Calculated properties

rev-vdW-DF2//r2SCAN+rVV10 predicts that the reaction N-H* + ZrCp(NMe2)3 → N-Zr(C5H5)(NMe2)2* + HNMe2 (first ligand exchange) on β-Si3N4 (0001) surface with NH2 and NH densities of 6.0 and 6.0 nm⁻², respectively (lateral cell area of 1.50 nm²) (remark: not checked against measurements) has an E_ads of the unreacted molecule (negative = bound) of -0.79 eV, a net reaction energy including product desorption, from separated reactants to separated products of -0.32 eV, an overall reaction energy at the best site found, separated reactants to separated products of -0.37 eV and a reaction energy excluding product desorption (separated reactants to adsorbed products) of 0.14 eV.
r2SCAN predicts that charge-compensated In-doped tetragonal ZrO2 (P42/nmc) with In on 6.25% of cation sites and vacancies on 1.56% of O sites (polar-phase (111) in-plane lattice, ε∥ = -2%, this phase in its lowest-energy epitaxial orientation, single quasirandom Zr30In2O63 supercell) (remark: the same calculation in r2SCAN+rVV10 missed its lab check; the tetragonal cell is distorted, and is tetragonal only on average; linear only in small fields) has an average clamped static dielectric constant of 37.3, a static ε^S33 in the film frame, fourfold axis at ~55° to the film normal of 42.6, a lowest principal static dielectric constant at constant strain of 18.9, an intermediate principal static dielectric constant (strain-clamped) of 40.2 and a largest principal static εr at constant strain of 52.8.
scalar-relativistic Hartree-Fock predicts that the Fe–Pb pair (neutral atoms, isolated) (ΔE = E_pair − ΣE_atom, lowest electronic state identified) (remark: not checked against measurements; lacks spin-orbit coupling, which matters here) has an interatomic potential energy U(r) at r = 1 Å of 198.0 eV, an interatomic potential energy U(r) at r = 1.1 Å of 131.4 eV, an interatomic potential energy U(r) at r = 1.2 Å of 88.47 eV, an interatomic potential energy U(r) at r = 1.3 Å of 59.36 eV, an interatomic potential energy U(r) at r = 1.4 Å of 39.93 eV and an interatomic potential energy U(r) at r = 1.5 Å of 26.80 eV.
r2SCAN with semicore states gives an O atom (bonded to 1 Ga and 3 Zn at 1.83 to 2.08 Å) in a-InGaZnO4 cooled at a rate of 270 × 10¹² K/s (quenched, defect-free, sample ID 3) (remark: such values missed their lab check; a learned potential made the glass) a ¹⁷O quadrupolar coupling constant C_Q of -1.75 MHz.
transition-state theory on r2SCAN+rVV10 (no better than guessing on published processes) gives the initial uptake of WF6 with no inhibitor on uncovered TiN(100) compared with amorphous SiO2 having an OH density of 4.1 nm⁻² (precursor pressure of 10 Pa) (remark: this method missed its lab check on sticking probabilities; first steps on ideal surfaces, not a film's selectivity; one patch of a glass that a learned potential made; the slab has a lower form; this approach missed its lab check on selectivity; uptake on TiN(100) may be too high) a lg of the uptake rate on TiN(100) relative to that on SiO2, at 250 °C of 4.8, a lg of the uptake rate on TiN(100) relative to that on SiO2, at 400 °C of 4.9 and a lg of the uptake rate on TiN(100) relative to that on SiO2, at 550 °C of 4.8.
r2SCAN + transition-state theory with a kT/h prefactor predicts that a regular O atom near the interface of amorphous Al2O3 on β-Ga2O3(-201) (3.4 Å into the amorphous Al2O3 from interface 2, total charge +1, reaction: O-H → H on another O, sought towards the channel's middle) (remark: one path at one site in one model; not checked against measurements) has a log10(kf/s⁻¹) with zero-point energy correction at 125 °C of 7.9 and a log10(kf/s⁻¹) with zero-point energy correction at 400 °C of 10.2.
CCSD(T)//PBE0-D3(BJ) predicts that the gas-phase reaction Si(NMe2)3(NEt2) → Si(NMe2)3 + NEt2 (remark: not checked against measurements) has a BDE at 298 K of 414.2 kJ/mol.
B3LYP-D4/C-PCM gives the second intermediate in the aqueous cleavage of the Si-O bond of Si(OH)2-O in the ring Si(OH)2O(Si(OH)2O) (a cluster model of strained SiO2) by H3PO4 (3 further explicit waters, etchant at 1 mol/L, associative path; at this point: adduct) a Si–O(leaving group) distance of 1.828 Å.
CCSD(T)//ωB97X-D3(BJ) predicts that the gas-phase dissociation Me-amd → CH3NCCH3 + NMe (parent molecule: the neutral radical of the N,N'-dimethylacetamidinato ligand) (remark: not checked against measurements) has a 0 K bond dissociation energy of 3.42 eV.
DD-r2SCAN gives the point defect V_O in m-zirconia (O site, CN = 4 (Zr), d_avg = 2.21 Å, M = 0 μB (q = 0), 1 μB (q = -1)) (remark: the host also self-traps holes; such values missed their lab check) an emission bandwidth at 0 K for hole capture by a center of charge -1 of 0.49 eV.
BEEF-vdW on rescaled rev-vdW-DF2 geometries gives O substituting for one Si atom at a depth of 4.2 Å in Si-terminated TaSi2(10-12) (structural relaxation displaces oxygen from the site) (remark: the same calculation in rev-vdW-DF2 missed its lab check on pure metals) a formation energy of substitutional O on the Si site relative to H2O(g) − H2(g) and Si(s) of 2.89 eV.
r2SCAN predicts that P substituting for Ni at the Σ7 (321)[-111] symmetric tilt grain boundary in CsCl-type NiAl (solute coverage of one atom per 0.92 nm²) (remark: not checked against measurements) has a segregation energy at the most stable site, relative to a substitutional site in bulk NiAl (negative = favorable segregation) of -1.65 eV.